DFT-r2SCAN gives hexagonal Mg$_2$NiSn intermetallic in P6$_3$/mmc a magnetic moment of 0.0 μB/atom.
r2SCAN+rVV10 predicts that Cs2V2Te2S in Cmmm has a theoretical density of 5.04 g/cm3, a ΔE vs. competing phases of 86 meV/atom and a cohesive energy (E$_{coh}$) of 3.79 eV atom⁻¹.
DFT-r2SCAN predicts that monoclinic Zr$_2$RuO$_6$ (zirconium ruthenium oxide) in P2$_1$/c has a heat of formation of -2.7 eV atom⁻¹.
DFT-r2SCAN predicts that cubic MgSc$_2$O$_4$ (magnesium scandium oxide) in Fd$\bar{3}$m has a shear modulus G of 81 GPa and a Young's modulus of elasticity of 207 GPa.
r2SCAN+U gives cubic Ni$_6$MoO$_8$ (nickel molybdenum oxide) in Fm$\bar{3}$m a magnetic moment of 0.1 μB/atom.
DFT-r2SCAN predicts that trigonal NbWCo$_2$ intermetallic in P$\bar{3}$ has a heat of formation of 0.0 eV atom⁻¹.
r2SCAN+rVV10 gives hexagonal Nb$_3$SbS$_6$ in P$\bar{6}$m2 a cell volume per atom of 25 A^3/atom.
DFT-r2SCAN gives orthorhombic Ba$_3$RuO$_5$ (barium ruthenium oxide) in Immm a magnetic moment of 0.0 μB/atom.
DFT-r2SCAN predicts that tetragonal Ti$_5$SiSb$_2$ in I4/mcm has a magnetic moment of 0.0 μB/atom.
PBEsol+DMFT at 600 K with a fixed double counting gives hexagonal WNb$_7$Ti$_2$Te$_4$Se$_{12}$ in P$\bar{6}$m2 (double counting: fixed, kelvin: 600) a magnetic-ion contribution to the states at the poorer edge of the DMFT gap (0 if there is no gap or a wide band sets it) of 0.00 %.
r2SCAN+rVV10 predicts that monoclinic RhVS$_4$ (rhodium vanadium sulfide) in P2$_1$/m has a largest local moment of 1.17 Bohr magnetons, a μ$_{0M}$ of 0.00 T, a spin polarization ratio at the Fermi energy (absolute value) of 0.00 % and a magnetic energy difference ΔE = E$_{other}$ − E$_{FM}$ (lowest-energy other order) of -4 meV per magnetic atom.
DFT-HSE06 predicts that Na3CoO(CO3)2 in P-1 has a heat of formation of -1.5 eV atom⁻¹.
DFT-r2SCAN gives BaSrBr4 in P21/m a heat of formation of -2.5 eV atom⁻¹.
DFT-r2SCAN predicts that monoclinic Ti$_4$NbAl intermetallic in P2$_1$/m has a heat of formation of -0.2 eV atom⁻¹.
r2SCAN+rVV10 gives monoclinic Sc$_2$SnSe$_5$ (scandium tin selenide) in C2/m a heat of formation of -1.4 eV atom⁻¹.
DFT-r2SCAN gives hexagonal AlMn$_2$MoTi$_2$C$_4$ in P$\bar{6}$m2 a theoretical density of 5.87 g/cm3, a ΔE vs. competing phases of 37 meV/atom, a cohesive energy (E$_{coh}$) of 6.05 eV atom⁻¹ and a density of states at the Fermi level of 0.38 per eV per atom.
DFT-r2SCAN predicts that triclinic InMoO (indium molybdenum oxide) in P$\bar{1}$ has a magnetic moment of 0.0 μB/atom.
DFT-r2SCAN gives the (110) surface of monoclinic niobium(III) oxide in C2/c a workfunction of 4.0 eV.
DFT-r2SCAN predicts that tetragonal Hf$_5$MnSb$_2$ (hafnium manganese antimonide) in I4/mcm has a spin-spiral energy gain over the lowest collinear state of 0.0 meV per magnetic atom, a spin-spiral twist rate q of 0 ° per nm and a departure from collinearity between the closest mutually rotated neighbouring moments in the spiral of 0.00 deg.
DD-RSH-CAM with spin-orbit coupling predicts that YBeBO4 in I-4 has an offset of the lowest direct gap above the band gap calculated with DD-RSH-CAM of 0.06 eV.
r2SCAN+rVV10 predicts that BiPtO4 in P-1 has a cell volume per atom of 13 A^3/atom.
DFT-r2SCAN predicts that Ca2CuIn in P-3m1 has a magnetic moment of 0.0 μB/atom.
r2SCAN+U gives Al2Mo4O9 in P-3c1 a theoretical density of 5.99 g/cm3 and a ΔE vs. competing phases of 29 meV/atom.
DFT-r2SCAN gives trigonal Zr$_2$Zn$_2$Sn intermetallic in P$\bar{3}$1m a magnetic moment of 0.0 μB/atom.
DFT-r2SCAN predicts that trigonal Co$_3$Au intermetallic in P3 has a cell volume per atom of 13 A^3/atom.
rev-vdW-DF2 predicts that triclinic nitrogen dioxide in P$\bar{1}$ has a heat of formation of -0.2 eV atom⁻¹.
DFT-r2SCAN gives SiN in P63/mmc a heat of formation of -0.8 eV atom⁻¹.
DFT-PBEsol gives tetragonal Pa$_2$AlC$_2$ (protactinium aluminum carbide) in I4/mmm a magnetic moment of 0.0 μB/atom.
r2SCAN+rVV10 predicts that NaIn4As3 in P-3m1 has a magnetic moment of 0.0 μB/atom.
DFT-r2SCAN gives cubic Sc$_4$Mn$_2$CH in Fd$\bar{3}$m a bulk modulus B$_0$ of 83 GPa.
r2SCAN+rVV10 gives triclinic WZn$_3$As$_4$ (tungsten zinc arsenide) in P$\bar{1}$ a theoretical density of 7.33 g/cm3, a ΔE vs. competing phases of 65 meV/atom, a cohesive energy (E$_{coh}$) of 3.32 eV atom⁻¹ and a density of states at the Fermi level of 0.30 per eV per atom.
HSEsol gives tetragonal AlLiSiSe$_4$ in I$\bar{4}$ a heat of formation of -0.9 eV atom⁻¹.